Task: estimate the optB88-vdW result for Y3RuZn3Ge2 (P-62m).
Answer: volume 20 Å³/atom

Q: What does MACE-MPA-0 (machine-learned potential) give for Gd2MnIr4As3 (P-4m2)?
A: The volume is 18 Å³/atom.

Q: What does r2SCAN give for AlGa (No. 166) (biaxial ε$_{∥}$ = -0.5%, (0001) plane) (remark: doubtful: the k-mesh, or the interpolation on it, may be too coarse)?
A: The volume is 16 Å³/atom.

Q: What does rev-vdW-DF2 give for BiSb$_{3}$As$_{4}$Te$_{4}$ (No. 8)?
A: The volume is 31 Å³/atom.

Task: estimate the rev-vdW-DF2 result for Bi$_{4}$Te$_{4}$SeS (No. 10).
Answer: volume 32 Å³/atom

Task: estimate the r2SCAN result for Y4IrS3 (Cmmm).
Answer: volume 22 Å³/atom

Q: What does PBEsol give for CdGa$_{4}$Sb$_{4}$S (No. 160)?
A: The volume is 28 Å³/atom.

Task: estimate the HSE06 result for CuAg4 (Immm).
Answer: volume 17 Å³/atom

Q: What does PBEsol give for TaMo$_{2}$ (No. 194)?
A: The volume is 17 Å³/atom.

Task: estimate the PBEsol result for Li$_{7}$Al (No. 2).
Answer: volume 18 Å³/atom

Q: What does PET-OMat-S (machine-learned potential) give for Nb3SnC (Cmcm)?
A: The volume is 17 Å³/atom.

Task: estimate the HSE06+D3(BJ) result for AsH$_{3}$ (No. 40).
Answer: volume 15 Å³/atom